First-principles data

gas-phase reaction NbBr3 → NbBr2 + Br
functional: a collision-limit estimate on ωB97M(2)//PBE0-D3(BJ) with Lindemann falloff
remark: not checked against measurements
log10 of an upper bound on the rate constant in s⁻¹ at 300 °C, in 100 Pa of N2: -18.4

cubic cobalt disilicide (Fm-3m, no. 225), O_i defect
functional: r2SCAN
remark: not checked against measurements
defect formation energy relative to the lowest-energy O site at the Co-rich limit where a native defect becomes spontaneous: 0.00 eV
defect formation energy relative to the lowest-energy O site at the Si-rich limit where a native defect becomes spontaneous: 0.73 eV
formation energy above that of the most favorable O site, for chemical potentials at the middle of their allowed range: 0.26 eV

amorphous In-Ga-Zn-O (In:Ga:Zn = 1:3:6), O atom (bonded to 1 In, 1 Ga and 1 Zn; 2.88 Å from the defect) at an O vacancy (charge +2; the missing O was bonded to 1 Ga and 3 Zn; nearest metals Zn at 2.2 Å, Ga at 2.5 Å, Zn at 2.6 Å, Zn at 2.7 Å and Zn at 3.4 Å)
functional: r2SCAN
remark: not checked against measurements; a learned potential made the glass; without the cell's charged background, about 0.2 eV higher per unit of positive charge; with the core hole its sign may differ
initial-state oxygen 1s core-electron binding energy minus its mean value in the film without defects: 0.32 eV
initial-state contribution to the O 1s binding energy shift, referenced to the same atom with no defect present: 0.10 eV

gas-phase reaction Pt(CO)3(PF3) → Pt(CO)2(PF3) + CO
functional: CCSD(T)//PBE0-D3(BJ)
remark: not checked against measurements
bond dissociation enthalpy (BDE) at 298 K: 58.5 kJ/mol

pristine amorphous HfO2 surface, etch step *OH + *OH → *O + H2O(g) (H2O forming from OH and a neighbouring OH; once the site has reacted with 2 HF), surface unit cell of 1.19 nm²
functional: r²SCAN+rVV10
remark: one patch of a glass that a learned potential made; the initial surface may have a lower form
zero-point correction to the activation barrier: -0.08 eV
zero-point energy correction to the reaction energy, products separated: -0.12 eV

vapor-phase oxidative addition (OA) step Ru(CO)3 + H2 → RuH2(CO)3
functional: transition-state theory with Eckart tunneling on ωB97M-V//ωB97X-D3(BJ)
remark: this method missed its lab check on rates; in ωB97M-V at 300 °C it's limited by collisions, so only an upper bound; overstated, as the saddle lies below the reactants; may be far slower at low pressure
log₁₀[k∞(100 °C)/(cm³ molec⁻¹ s⁻¹)]: -8.8
log₁₀[k∞(200 °C)/(cm³ molec⁻¹ s⁻¹)]: -8.8
log₁₀[k∞(300 °C)/(cm³ molec⁻¹ s⁻¹)]: -8.7
log₁₀[k∞(400 °C)/(cm³ molec⁻¹ s⁻¹)]: -8.7

gas-phase reaction PH3 + NH3 → PH2(NH2) + H2
functional: ωB97M(2)//PBE0-D3(BJ)
remark: not checked against measurements
ΔrH(298 K): 40.0 kJ/mol

the gas-phase dissociation Ge(O)Me⁻ → GeO⁻ + CH3
functional: ωB97M-V//ωB97X-D3(BJ)
remark: not checked against measurements
dissociation energy at 0 K: 2.40 eV

clean Mo(110), reaction [C4H9S]* + Ru(EtCp)2 → EtCp* + [C4H9S]Ru(EtCp) (Ru(EtCp)2 = bis(ethylcyclopentadienyl)ruthenium) at a full inhibitor layer of butanethiol (bound by BuSH → C4H9S* + ½ H2; 5.9 per nm²), less one molecule per cell,, 1.54 nm² surface unit cell
functional: r²SCAN+rVV10
remark: not checked against measurements; a structure isn't fully relaxed; from a constrained structure, not a true saddle
transition-state energy relative to the separated reactants: 4.49 eV
activation energy Ea referenced to the adsorbed state: 5.18 eV

gaseous ZnMe(CH2Ph), name: (benzyl)(methyl)zinc
functional: PBE0-D3(BJ)//ωB97X-D3(BJ)
vertical ionisation energy (VIE): 7.78 eV

GaAs (F-43m) with Ge on 3.7% of the Ga sites (8.1×10²⁰ cm⁻³), periodic array of neutral dopants, at the undoped r2SCAN lattice, no spin-orbit coupling
functional: LAK on r²SCAN geometries
remark: not checked against measurements; its carriers are neither clearly free nor bound
shift of the valence band maximum on doping, referenced to the host atomic cores: -0.036 eV
Bloch spectral weight of the VB edge: 100 %
Ge-projected weight of the valence-band edge: 0.7 %

gaseous WH2F3, name: trifluorodihydridotungsten
functional: ωB97M-V without VV10//ωB97X-D3(BJ)
μ: 0.66 D

TaN(100) (cubic, clean, distorted), C atom (bonded to 3 H and Si; one of 3 alike) of intact adsorbed SiMe3(NMe2), surface coverage 0.65 nm⁻²
functional: PBEsol ΔSCF on r²SCAN+rVV10 geometries
remark: not checked against measurements; the thin slab distorts; the surface is metastable, as it has a lower form; the slab is probably too thin, so it may be 0.4 eV off; at best metastable, as a reacted form is lower; the hole is probably overscreened in this small cell
C 1s BE shift from C attached to 3 H and one Si in TMSDMA vapor, after addition of the adsorbate-free substrate's work function: -0.96 eV

CuAu-ordered AlAs2Ga (P-4m2, no. 115), Cr_Ga defect, ordered alloy
functional: r²SCAN with HSE06 band edges
remark: less sure for a partly filled d or f shell; this method missed its lab check
E(+1/0) - E_VBM: 0.44 eV
E_CBM - E(+1/0): 1.41 eV
E(0/-1) - E_VBM: 1.00 eV
E_CBM - E(0/-1): 0.85 eV

4H-silicon carbide (P6_3mc, no. 186), Nb_C defect, 4H crystal with 1E20 cm-3 defects of charge +1, Nb sitting off the k-type C lattice site, carrier-phonon scattering omitted, orientation-averaged
functional: PBEsol (partly with r²SCAN force constants) + T-matrix and Boltzmann transport
remark: the same calculation in r2SCAN missed its lab check on dopants that give free carriers; the defect's scattering is probably a little low; from a small supercell, whose images affect the defect strongly
κ_lat at room temperature with the defect modeled as a pure force-constant perturbation: 191 W m-1 K-1

orthorhombic Ni2SeTaTe (Pnma, no. 62), r2SCAN-optimized geometry with lattice parameters b < a < c
functional: r2SCAN
remark: without dispersion, so weakly bound layers or chains may lie too far apart
Sharvin conductance per unit area through the (111) plane: 0.410 ×10¹⁵ S/m²

the aqueous cleavage of the Si-C bond of SiF3-CH3 (a cluster model of a low-k organosilicate) by acid hydrolysis with H3O⁺, 6 further explicit waters, etchant at 1 mol/L, associative path
functional: PBE0-D3(BJ)/SMD//B3LYP-D4
remark: this method missed its lab check; probably too high, as the hydronium must stay beside the bond
Gibbs free energy of the reactant complex relative to the separated reactants at 25 °C: 33.1 kJ/mol
Gibbs energy of activation for TS1 measured from the separated reactants (Si-O formation and H transfer, 25 °C): 55.9 kJ/mol
ΔG(INT) vs. separated reactants (adduct, 25 °C): 52.7 kJ/mol
ΔG of TS2 vs. separated reactants (Si–C cleavage + H transfer, 25 °C): 153.1 kJ/mol
free energy of the product complex with respect to the isolated reactants at 25 °C: -48.5 kJ/mol

the aqueous cleavage of the Sn-O bond of Sn(OH)3-OSi(OH)3 (a cluster model of a silicate of Sn) by HF2⁻, 3 further explicit waters, etchant at 1 mol/L, a path on which the metal first binds the new group
functional: LC-ωPBE-D3(BJ)/SMD//B3LYP-D4
remark: this method missed its lab check; the metal has fewer neighbors than in many solids, so may react far more easily than its film; the metal may hold too few waters; ωB97M-V's barriers on metals are below measured ones; forms with a further bridge, which can be much lower, were left out
activation free energy at 25 °C (largest rise from the reactants or any earlier minimum): 50.9 kJ/mol
log10 of the Eyring rate constant per bond (s⁻¹) at 25 °C and 1 M etchant: 3.9

diamond-cubic Ge (Fd-3m), Mo on Ge's site, neutral, 2 unpaired electrons, 1e20 defects/cm³
functional: r²SCAN + T-matrix and Boltzmann transport
remark: this method missed its lab check; leaves out scattering by the defect's spin or reorientation
average rate of phonon scattering by defects at 0.5 THz: 0.040 ns⁻¹
average rate of phonon scattering by defects at 1 THz: 0.74 ns⁻¹
average rate of phonon scattering by defects at 1.5 THz: 5.9 ns⁻¹
average rate of phonon scattering by defects at 2 THz: 83 ns⁻¹
average rate of phonon scattering by defects at 3 THz: 60 ns⁻¹
average rate of phonon scattering by defects at 4 THz: 9.8 ns⁻¹

an isolated pair of neutral Nb atoms, lowest electronic state found
functional: scalar-relativistic r²SCAN
energy gap between the two lowest electronic configurations found at 0.4 Å: 0.13 eV
energy gap between the two lowest electronic configurations found at 0.45 Å: 0.34 eV
energy gap between the two lowest electronic configurations found at 0.5 Å: 0.40 eV
energy gap between the two lowest electronic configurations found at 1.5 Å: 0.81 eV
energy gap between the two lowest electronic configurations found at 1.6 Å: 0.24 eV
energy gap between the two lowest electronic configurations found at 2 Å: 0.25 eV

LaCl3 (bulk) (P63/m), etch reaction LaCl3(s) + NH3(g) → LaCl3(NH3)(g)
functional: ωB97M-V//r²SCAN+rVV10
remark: only r2SCAN+rVV10 has a lab check's verdict
overall reaction energy per atom removed: 2.50 eV

amorphous form of Ga2O3, O atom (bonded to 3 Ga; 2.89 Å from the defect) at an O vacancy (charge 0; the missing O was bonded to 3 Ga; nearest metals Ga at 1.7 Å, Ga at 1.9 Å, Ga at 3.1 Å, Ga at 3.2 Å and Ga at 3.7 Å)
functional: HSE06 on r²SCAN geometries
remark: such values missed their lab check; a learned potential made the glass; includes a lasting rearrangement of the glass
nuclear quadrupole coupling constant C_Q of ¹⁷O: 5.61 MHz

HCOOH* dissociation to COOH* + H* on F/Ir(111) with 11.6 F atoms/nm², 1.03 nm² surface supercell
functional: RPBE//rev-vdW-DF2
activation energy (Ea) relative to the adsorbed reactant state: 0.96 eV
reverse reaction barrier with respect to separately adsorbed products: 0.98 eV
TS energy shift, covered minus clean surface, gas-referenced: -0.60 eV

orthorhombic LaAl intermetallic (Cmcm, no. 63), r2SCAN-optimized geometry, lattice parameters a > b > c
functional: r²SCAN + spin-orbit coupling + Boltzmann transport with a constant relaxation time
remark: the same calculation in r2SCAN missed its lab check on Hall coefficients for a constant mean free path; so anisotropic that a polycrystal's value can lie far from the mean
initial slope dρ_H/dB of the ordinary Hall resistivity for B ∥ a at 295 K (negative if electron-like): -15.0 ×10⁻¹⁰ m³/C
ordinary Hall coefficient R0 at 295 K in a weak field parallel to b (negative for electron-like carriers): 14.1 ×10⁻¹⁰ m³/C
initial slope dρ_H/dB of the ordinary Hall resistivity at 295 K for B ∥ c (negative if electron-like): -19.7 ×10⁻¹⁰ m³/C
orientationally averaged weak-field ordinary Hall coefficient at 295 K: -6.88 ×10⁻¹⁰ m³/C